Simulation summary

| Crystal | Symmetry | Case | Functional | Remark | Result | experiment |
|---|---|---|---|---|---|---|
| CdSe | Cmc21 | - | optB88-vdW | - | calculated band gap Eg 0.65 eV | CdSe (wurtzite, P63mc): band gap = 1.75 eV (298 K) |
| tetragonal Ge2PbPt3Ti3 | I-4m2, No. 119 | - | TASK | - | harmonic average of the effective mass of holes over crystal directions 0.540 mₑ | - |
| rhombohedral Al4Co | R-3m, No. 166 | - | HSE06 | - | volume 14.8 A^3/atom | - |
| trigonal AsMg2PSr | P3m1, No. 156 | - | HSE06 | - | elastic-constant Debye temperature TD 400.4 K | - |
| tetragonal Al2Ti3W | P4/mmm, No. 123 | - | LDA | - | D(E) averaged from about 0.2 eV below to about 0.2 eV above EF 0.683 states/eV per atom | - |
| cubic Co2GeMn | Fm-3m, No. 225 | +1.6% [111] uniaxial strain, lateral dimensions fixed | MACE-MPA-0 (machine-learned potential) | without LO-TO splitting | ω_max(Γ) 228 cm-1 | - |
| hexagonal RbSe2Ta | P-6m2, No. 187 | - | PBEsol | doubtful | εs 14.4 | - |
| CsAcSeTe | R3m | -2.4% uniaxial strain along [0001] | HSE06 | - | calculated band gap Eg 2.73 eV | - |
| trigonal LiTe2Ti | P-3m1, No. 164 | in the LiScTe2 lattice | PBEsol+DMFT | - | largest long-lived d-shell local moment in the paramagnetic state 0.749 Bohr magnetons; max. d-shell μ_inst 1.674 Bohr magnetons; effective mass enhancement 1.764 | - |
| monoclinic Cl5In3Na2 | C2/m, No. 12 | - | BLYP | - | E_form -1.57 eV atom⁻¹ | - |
| orthorhombic Ge6Ta2W | C222, No. 21 | - | PBEsol | - | D(E) averaged from about 0.2 eV below to about 0.2 eV above EF 0.292 states/eV per atom; Hill shear modulus 119.3 GPa; Young's modulus (Voigt–Reuss–Hill average) 291.1 GPa; VRH Poisson's ratio 0.220; longitudinal acoustic velocity (polycrystalline average) 5.335 km/s; S-wave velocity of the polycrystalline material 3.198 km/s | - |
| C14 Al2Zr | P6_3/mmc, No. 194 | - | revTPSS | - | volume 17.4 A^3/atom | - |